Crystal & Symmetry & System & Method & Ionization potential (IP) [eV] \\
\hline
Rb2TeO2F4(101) surface & I4/m & 20.4-Å-thick slab & HISS+SOC & 8.36 \\
MgBaAsF(100) surface & P4/nmm & 13.1-Å-thick slab & TASK & 3.65 \\